With revPBE0, we obtain for Al8GaInN10 [P4/m] (remark: doubtful: it includes the strain energy of another functional's geometry) an energy relative to the composition-weighted average of GaAl$_{4}$N$_{5}$ and InAl$_{4}$N$_{5}$ in their I4/m forms of 11.06 meV/atom.